Calculated properties

[TPSS] CGe2Pb4Si (I-42m) (remark: doubtful: it includes the strain energy of another functional's geometry): enthalpy of formation = 0.7 eV per atom
[GGA-PBEsol] Mn2As3P5 (P1): enthalpy of formation = -0.3 eV per atom